Relaxed structures from a DFT study of one Se atom on free-standing monolayer 1H-WS2 with two S vacancies, one in each face and as close as they can be

They can include metastable forms, forms that only their symmetry keeps from distorting, and reference structures, such as a clean host or a free molecule. Many lattices were held, and may come from another functional. Learned potentials proposed many of the starting structures, and made any amorphous part.

A sheet (52 S, 1 Se and 27 W atoms), relaxed in r2SCAN+rVV10:
80
Lattice="14.2861 8.2481 0 -14.2861 8.2481 0 0 0 17" pbc="T T F"
S -4.748 2.74 6.775
S -1.537 2.658 6.84
S 1.535 2.658 6.841
S 4.745 2.741 6.775
S -0.001 5.449 6.795
S -9.568 5.523 6.795
S -6.36 5.5 6.766
S -3.164 5.475 6.771
S 3.162 5.476 6.772
S 6.357 5.5 6.766
S 9.565 5.523 6.795
S -11.217 8.249 6.841
S -7.964 8.249 6.771
S -4.763 8.248 6.759
S -1.585 8.239 6.766
S 1.582 8.239 6.766
S 4.761 8.248 6.76
S 7.961 8.249 6.771
S 11.215 8.249 6.84
S -6.345 11.005 6.766
S -3.162 11.02 6.771
S -0.001 11.015 6.775
S 3.16 11.019 6.771
S 6.342 11.005 6.766
S -1.535 13.837 6.84
S 1.533 13.837 6.84
W -3.169 3.649 8.345
W -6.35 3.665 8.325
W 3.167 3.65 8.346
W 6.348 3.666 8.325
W -7.948 6.419 8.332
W -4.762 6.411 8.319
W -1.587 6.405 8.332
W 1.584 6.405 8.332
W 4.759 6.411 8.32
W 7.945 6.419 8.332
W -9.542 9.167 8.345
W -6.355 9.165 8.319
W -3.173 9.168 8.319
W -0.001 9.165 8.325
W 3.171 9.168 8.319
W 6.352 9.165 8.319
W 9.54 9.167 8.345
W -4.755 11.92 8.332
W -1.578 11.927 8.345
W 1.576 11.927 8.345
W 4.753 11.92 8.332
W -0.002 3.631 8.391
W -11.142 6.432 8.391
W 11.14 6.432 8.39
W -1.528 0.881 8.459
W 1.526 0.881 8.46
W -0.001 14.733 8.459
S -4.771 2.753 9.894
S 4.769 2.754 9.894
S -9.519 5.495 9.907
S -6.35 5.5 9.882
S -3.181 5.498 9.889
S -0.001 5.505 9.907
S 3.178 5.499 9.889
S 6.347 5.501 9.882
S 9.517 5.495 9.907
S -4.763 8.248 9.875
S -1.591 8.248 9.882
S 1.588 8.248 9.882
S 4.761 8.248 9.875
S -7.935 8.252 9.889
S 7.933 8.252 9.889
S -6.349 10.996 9.882
S -3.173 10.993 9.889
S -0.001 10.989 9.894
S 3.171 10.993 9.889
S 6.347 10.996 9.882
S -1.612 2.746 9.953
S 1.609 2.747 9.954
S -11.103 8.269 9.954
S 11.101 8.27 9.953
S -1.575 13.728 9.953
S 1.572 13.728 9.953
Se -0.002 -0.001 10.241

A sheet (52 S, 1 Se and 27 W atoms, net moment 2 μB), relaxed in r2SCAN+rVV10:
80
Lattice="14.2861 8.2481 0 -14.2861 8.2481 0 0 0 17" pbc="T T F"
S -1.544 2.642 5.683
S 1.542 2.642 5.683
S -4.752 2.744 5.678
S 4.749 2.744 5.678
S -9.556 5.516 5.681
S -6.357 5.502 5.68
S -3.166 5.472 5.678
S -0.001 5.464 5.684
S 3.163 5.472 5.678
S 6.355 5.502 5.679
S 9.553 5.516 5.68
S -4.764 8.249 5.681
S -1.587 8.242 5.682
S 1.585 8.242 5.682
S 4.761 8.25 5.681
S -11.231 8.264 5.68
S -7.97 8.255 5.679
S 7.967 8.255 5.678
S 11.228 8.264 5.679
S -6.345 11.002 5.68
S -3.156 11.021 5.679
S -0.001 11.011 5.68
S 3.153 11.021 5.679
S 6.343 11.003 5.679
S -1.517 13.837 5.68
S 1.514 13.838 5.68
W -3.158 3.63 7.235
W -0.001 3.607 7.24
W 3.156 3.629 7.235
W -6.349 3.665 7.235
W 6.347 3.665 7.236
W -11.166 6.445 7.235
W -7.957 6.422 7.236
W -4.758 6.407 7.236
W -1.585 6.397 7.238
W 1.583 6.397 7.238
W 4.756 6.407 7.235
W 7.955 6.423 7.235
W 11.163 6.445 7.234
W -12.872 9.062 7.232
W 12.87 9.061 7.23
W -9.573 9.167 7.236
W -6.363 9.165 7.236
W -3.171 9.175 7.237
W -0.001 9.168 7.238
W 3.168 9.176 7.236
W 6.361 9.166 7.235
W 9.571 9.167 7.235
W -4.748 11.927 7.235
W 4.746 11.926 7.235
W -1.564 11.952 7.236
W 1.562 11.953 7.236
W -0.003 14.858 7.231
S -1.544 2.633 8.784
S 1.541 2.635 8.786
S -4.752 2.743 8.792
S 4.75 2.743 8.793
S -9.557 5.517 8.79
S -6.358 5.503 8.791
S -3.168 5.472 8.793
S -0.001 5.464 8.795
S 3.166 5.473 8.793
S 6.355 5.503 8.791
S 9.554 5.517 8.789
S -4.765 8.249 8.791
S -1.589 8.243 8.793
S 1.586 8.243 8.793
S 4.763 8.25 8.79
S -11.235 8.264 8.791
S -7.969 8.255 8.792
S 7.967 8.255 8.791
S 11.233 8.264 8.789
S -6.345 11.002 8.791
S -3.156 11.021 8.793
S -0.001 11.013 8.794
S 3.153 11.022 8.793
S 6.342 11.002 8.791
S -1.514 13.842 8.789
S 1.511 13.842 8.789
Se -0.003 1.783 11.322
